{"compound": "gallium(III) arsenide (GaAs)", "space_group": "F4̄3m", "system": "interstitial Cu at the core of the 90° Shockley partial dislocation with Ga core atoms, Burgers vector 1/6⟨112⟩, line along ⟨110⟩, glide plane (111), core structure: glide set, with the double-period reconstruction, one defect per 16.0 Å of line", "method": "HSE06 on r2SCAN geometries", "remark": "the same calculation in r2SCAN missed its lab check in Si; includes the potential of a charged line, which depends on the cell", "defect–dislocation interaction energy, attraction counted as positive, Fermi energy 0.45 eV above the valence band edge [eV]": 0.88, "defect–dislocation interaction energy, attraction counted as positive, Fermi energy 1.19 eV above the valence band edge [eV]": 0.88}
{"compound": "single gas-phase pair of neutral C and Cd atoms", "system": "lowest-energy electronic solution found, classical scattering integral over the repulsive part of the pair potential, Cd impact on C at rest, energy as E_lab", "method": "scalar-relativistic r2SCAN", "remark": "not checked against measurements", "stopping cross section due to elastic nuclear collisions at 1036 eV [eV Å²]": 469, "stopping cross section due to elastic nuclear collisions at 3108 eV [eV Å²]": 815, "stopping cross section due to elastic nuclear collisions at 10359 eV [eV Å²]": 1330, "stopping cross section due to elastic nuclear collisions at 31078 eV [eV Å²]": 1740}
{"compound": "reaction Ir(CH2CHCH2)(CO)3(g) + AlI3(g) + 1/2 H2(g) → IrAl(s) + CH3CHCH2(g) + 3 CO(g) + 3/2 I2(g)", "method": "CCSD(T) with measured sublimation enthalpies and rev-vdW-DF2's formation energy of the solid", "ΔH_rxn(298 K) [eV]": 2.06}
{"compound": "gaseous Mo(N(CH3)2)3(OSiH3)", "method": "ωB97M-V//ωB97X-D3(BJ)", "2S + 1 of the lowest-energy spin state": 1}
{"compound": "splitting of surface-bound HI into adsorbed hydrogen and iodine atoms on Mo(111)", "method": "RPBE//rev-vdW-DF2", "remark": "not checked against measurements", "ΔE_rxn (species adsorbed separately) [eV]": -2.45}
{"compound": "zirconium vacancy on the aluminum/zirconium-terminated (100) face of L1_2-ordered Zr₃Al", "system": "topmost atoms moved to the most favorable positions found, as-cut periodicity retained", "method": "PBEsol", "remark": "the same calculation in r2SCAN missed its lab check on pure metals' adatoms", "migration barrier [eV]": 1.83, "activation energy Q for diffusion, formation plus migration, at exact stoichiometry and 300 °C [eV]": 3.29}
{"compound": "cleavage of the VBr–O bond in gas-phase VOBr", "method": "B2GP-PLYP-D3(BJ)//ωB97X-D3(BJ)", "remark": "not checked against measurements", "bond dissociation energy at 0 K [eV]": 6.69}
{"compound": "F_O defect in amorphous InGaZnO₄ with a low mass density of 4.75 g cm⁻³", "system": "parent site O, CN = 3: Zn (2.06 Å), In (2.07 Å), In (2.09 Å)", "method": "r2SCAN", "remark": "a learned potential made the glass; not checked against measurements; one site in one model", "transition level ε(+/−) measured down from the CBM [eV]": -0.16}
{"compound": "the gas-phase dissociative ionization e⁻ + BBr2I → BBr2 + I⁺ + 2 e⁻", "method": "B2GP-PLYP-D3(BJ)//ωB97X-D3(BJ)", "remark": "not checked against measurements", "minimum energy thermochemically required for the reaction at 0 K [eV]": 13.64}
{"compound": "niobium-doped In₂O₃ (Ia-3) with [Nb_In] = 1.9×10²¹ cm⁻³ (6.25% of that sublattice)", "system": "periodically repeated neutral dopants, site with 6 O neighbors and point symmetry 2, r2SCAN lattice constants of the pristine host, no SOC", "method": "r2SCAN", "remark": "not checked against measurements; another form is close in energy, and other methods may prefer it", "mean energy of the minority-spin Nb d level in the conduction band (above the valence band edge) [eV]": 4.80, "bottom of the minority-spin Nb d level in the conduction band (above the valence band edge) [eV]": 4.11, "top of the minority-spin Nb d level in the conduction band (above the valence band edge) [eV]": 5.55, "degree of filling of the minority-spin niobium d impurity level lying in the conduction band [%]": 0.0, "share on Nb of the minority-spin Nb d level in the conduction band [%]": 54}
{"compound": "the aqueous oxidation of the Ge-H bond of GeH(GeH3)2-H (a cluster model of germanium) by H2O2 with HCl", "system": "3 further explicit waters, etchant at 1 mol/L, its parts already together, one-step oxidation", "method": "PBE0-D3(BJ)/SMD//B3LYP-D4", "remark": "this method missed its lab check", "complexation free energy at 25 °C (reactant complex minus separated reactants) [kJ/mol]": 25.5, "ΔG(separated reactants → TS, 25 °C) for concerted formation of Ge–O and H–O and cleavage of Ge–H and O–O [kJ/mol]": 104.0, "Gibbs free energy change from the separated reactants to the product complex at 25 °C [kJ/mol]": -356.5}
{"compound": "OH- and H-covered (101̄0) face of AlN (one OH on each topmost aluminum, one H on each topmost nitrogen)", "system": "etch step *Al + *OH + HCl(g) → *Al-Cl + H2O(g) (HCl turning OH into H2O), A_cell = 0.93 nm²", "method": "r2SCAN+rVV10", "remark": "the surface is metastable, as it has a lower form", "highest occupied orbital energy of the initial slab on the absolute vacuum scale [eV]": -6.95, "lowest unoccupied level of the slab relative to the vacuum level before reaction [eV]": -1.85, "highest occupied orbital energy ε_HOMO of the slab relative to E_vac (post-step, any volatile product removed) [eV]": -7.27, "slab LUMO energy vs. vacuum after reaction, with any gas-phase product removed [eV]": -2.15}
{"compound": "4H-SiC", "space_group": "P63mc", "system": "interstitial K, in the growth that favours it most, with chemical potentials relative to the elements of 0 eV for K", "method": "r2SCAN with HSE06 band edges", "remark": "a lower state may be missing; not checked against measurements", "defect formation energy at the valence band maximum (q = +1) [eV]": 10.60, "defect formation energy E^f for a mid-gap Fermi level [eV]": 12.17}
{"compound": "amorphous Ga₂O₃ (a-Ga₂O₃)", "system": "Ga atom (bonded to 5 O and 1 H; to 5 O without the defect; 2.08 Å from the defect) at an O vacancy holding two H (charge 0; as two H on metals; the missing O was bonded to 3 Ga; nearest metals Ga at 1.7 Å, Ga at 1.9 Å, Ga at 2.1 Å, Ga at 2.9 Å and Ga at 3.2 Å)", "method": "HSE06 on r2SCAN geometries", "remark": "such values missed their lab check; a learned potential made the glass", "C_Q (e²qQ/h) of ⁷¹Ga [MHz]": -10.5}
{"compound": "the aqueous cleavage of the Si-C bond of SiF3-CH(SiH3)2 (a cluster model of SiC or SiCO) by acid hydrolysis with H3O⁺", "system": "3 further explicit waters, etchant at 1 mol/L, associative path", "method": "PBE0-D3(BJ)/SMD//B3LYP-D4", "remark": "this method missed its lab check; probably too high, as the hydronium must stay beside the bond", "complexation free energy at 25 °C (reactant complex minus separated reactants) [kJ/mol]": 34.2, "relative Gibbs free energy of TS1 (Si-O bond forming and 2 H transfers, 25 °C, separated reactants set to zero) [kJ/mol]": 81.1, "Gibbs free energy of the intermediate (adduct) relative to the separated reactants at 25 °C [kJ/mol]": 73.6, "Gibbs energy of the second transition state relative to the separated reactants (Si-O forms, Si-C breaks and H transfer, 25 °C) [kJ/mol]": 186.7, "Gibbs free energy change from the separated reactants to the product complex at 25 °C [kJ/mol]": -20.8}
{"compound": "CH₂CCCH(ads) → CH₂CC(ads) + CH(ads) on Rh(211)", "method": "rev-vdW-DF2", "remark": "this method missed its lab check", "transition-state energy relative to the adsorbed reactant [eV]": 1.15}
{"compound": "S at the coincidence interface of Ir(111) with two sheets of graphene", "system": "one solute in every 0.83 nm², 13:16 surface cells coincident, 13.9° twist, graphene lattice strained by -0.5% and -0.5%", "method": "r2SCAN+rVV10", "remark": "not checked against measurements; an idealized interface, with no sites tried inside the graphene", "lowest segregation energy, referenced to a substitutional site in bulk Ir (negative values favour segregation) [eV]": -3.58}
{"compound": "SiO₂(101) (α-cristobalite, 4.9 single silanols/nm²)", "system": "band of the C-O stretch of CO bonded to Mo (the lower in wavenumber of 2 such; 4 modes per cell) at the reacting site after the step Mo(CO)6 → Mo(CO)5* + CO, 1.6 nm² per periodic cell", "method": "rev-vdW-DF2", "remark": "not checked against measurements; the product may have lower forms", "infrared intensity per cell for polarization perpendicular to the surface [km/mol]": 760}
{"compound": "Nd_Li defect at the (112̄0) 180° domain wall in R3c LiNbO₃", "system": "Y-type domain wall, defect charge +2, position (0.25, 0.25, 0.25) referred to the paraelectric parent's rhombohedral cell, one defect per 82 Å² in the wall plane", "method": "r2SCAN+rVV10", "remark": "not checked against measurements; uncorrected for its images' field, which can attract the wall", "energy barrier for the domain wall to step through the defect in the easier direction [eV]": 0.023, "ΔE‡ of the domain-wall step through the defect, harder direction [eV]": 0.062, "maximum cumulative energy rise as the domain wall passes the defect, easier direction [eV]": 0.307, "overall activation energy for the domain wall to cross the defect, harder direction [eV]": 0.307}
{"compound": "the aqueous conversion of [WO2(HPO4)(OH)(H2O)2]⁻ (distorted octahedral, singlet, ligand bound by 1 phosphoryl O, protonated at phosphoryl O) to [WO2(HPO4)(OH)(H2O)]⁻ (octahedral, singlet, ligand bound by 2 phosphoryl O, protonated at phosphoryl O)", "system": "balanced by liquid water; ligand, in any protonation state: phosphate", "method": "PBE0-D3(BJ)/SMD//B3LYP-D4 with no outer waters", "remark": "not checked against measurements", "standard free energy change ΔG° at 25 °C [kJ/mol]": -4.9}
{"compound": "amorphous HfO2 with 6.7 OH per nm²", "system": "reaction Hf(NEtMe)4 → HfC12H32N4(H)* (in which the surface's O-H bond parts, with what it took from the surface in brackets; Hf(NEtMe)4 = tetrakis(ethylmethylamido)hafnium) at a full inhibitor layer of aniline (bound by aniline + OH* → C6H6N* + H2O; 4.2 per nm²), less one molecule per cell,, 1.19 nm² cell", "method": "rev-vdW-DF2//r2SCAN+rVV10", "remark": "not checked against measurements; crowded by its periodic images; one patch of a glass that a learned potential made", "activation barrier relative to the adsorbed state [eV]": 0.29}
{"compound": "ion-pair production in the gas phase (e + AlOCl → AlCl⁺ + O⁻ + e)", "method": "ωB97M-V//ωB97X-D3(BJ)", "remark": "not checked against measurements", "minimum energy thermochemically required for the reaction at 0 K [eV]": 11.99}
{"compound": "acid ionization of [Co(H₂O)₆]³⁺ in water to H⁺ and the conjugate base [Co(OH)(H₂O)₅]²⁺", "method": "ωB97M-V/C-PCM//B3LYP-D4 with no outer waters and a literature proton hydration energy", "remark": "the same calculation in ωB97M-V/SMD missed its lab check", "negative base-10 logarithm of the acid dissociation constant at 25 °C": -16.3}
{"compound": "titanium mononitride (TiN)", "space_group": "Fm3̄m", "system": "free-standing [111] nanowire (d = 0.48 nm), 14 atoms per unit cell, composition Ti₇N₇, T = 300 K, transport along the wire axis", "method": "RPBE on rescaled r2SCAN geometries", "remark": "not checked against measurements", "ballistic conductance [G₀]": 0.923, "ballistic conductance per unit area [×10¹⁵ S/m²]": 0.387, "bulk-normalized ballistic conductance per area": 0.300, "relative conductivity σ/σ_bulk (constant-τ approximation, same τ for both)": 0.0786, "percentage of ballistic conductance carried by majority-spin electrons [%]": 53}
{"compound": "gas-phase reaction Ga(MeCp)3 → Ga(MeCp)2 + MeCp", "method": "r2SCAN-D4//PBE0-D3(BJ)", "remark": "not checked against measurements", "bond-breaking enthalpy at 298 K [kJ/mol]": 224.5}
{"compound": "a Ti vacancy in a stack of monoclinic HfO2(001) between Ti3AlC(001) electrodes", "system": "4.1 Å inside the electrode from interface 1, at a site bonded to 4 Al + 2 C, 7.5×10¹³ per cm²", "method": "HSE06", "remark": "one site in one model; run without spin; only its sign was checked against measurements", "Δφbn (positive if EWF rises) [eV]": 0.01}
{"compound": "peroxy linkage formed by self-trapped holes (charge state +2) in an amorphous oxide of In and Zn in the atomic ratio 5:1", "system": "on atoms within a few Å of an O site at the VBM, initially bonded to Zn (1.90 Å), In (2.09 Å) and In (2.22 Å)", "method": "HSE06", "remark": "a learned potential made the glass; not checked against measurements, and a related check on crystals missed; a single hole may be bound too weakly; one site in one model", "correlation energy U including structural relaxation [eV]": -0.92}
{"compound": "reaction cyclo[CH2CHCHCHCHCH]* → C6H6* + H* on Si-terminated tetragonal WSi2(112)", "method": "r2SCAN+rVV10//rev-vdW-DF2", "remark": "the same calculation in rev-vdW-DF2 missed its lab check", "transition-state energy relative to the adsorbed reactant [eV]": 0.85}
{"compound": "reaction MoOCl4* + Si* → MoOCl3* + SiCl* on Mo/Si-terminated tetragonal MoSi2(110)", "method": "harmonic transition-state theory on optB88-vdW//rev-vdW-DF2", "remark": "the same calculation in rev-vdW-DF2 missed its lab check on barriers; the barrier may be too low, as DFT didn't follow the whole path", "log10 of the forward rate constant in site⁻¹ s⁻¹ at 200 °C and unit coverages": 3.3, "log10 of the forward rate constant in site⁻¹ s⁻¹ at 300 °C and unit coverages": 4.9, "log10 of the forward rate constant in site⁻¹ s⁻¹ at 400 °C and unit coverages": 6.0, "log10 of the reverse reaction rate per site in s⁻¹ at unit coverages and 300 °C": 1.7}
{"compound": "thermal ALD of Ni2Si on Ni-terminated δ-Ni2Si(100) (axes b < a < c) from NiCp(NO), then SiCl4, then H2", "system": "doses: 10 Pa for 2 s then 100 Pa for 10 s then 100 Pa for 10 s, with 5 s purges", "method": "a mean-field microkinetic model on rev-vdW-DF2 (worse than guessing on published processes)", "remark": "this model missed its lab check; the precursor already loosens a ligand as it lands; the model has no sink for the precursor's carbon, so any that stays limits growth; rests on which adsorbates are assumed to crowd each other; the precursor may go on decomposing, so the real window may end far lower; the film may be impure; a dose's limit may be the assumed depth at some temperatures", "minimum temperature of the ALD window, scanned from 50 to 400 °C [°C]": 150}
{"compound": "gas-phase reaction SbH2(OSiMe3) → SbH + SiMe3(OH)", "method": "CCSD(T)//PBE0-D3(BJ)", "remark": "not checked against measurements", "298 K reaction enthalpy [kJ/mol]": 99.8}
{"compound": "the reaction CH3CO* → CH2CO* + H* on Ni(111)", "method": "rev-vdW-DF2", "remark": "not checked against measurements", "ΔE_rxn (species adsorbed separately) [eV]": 0.20}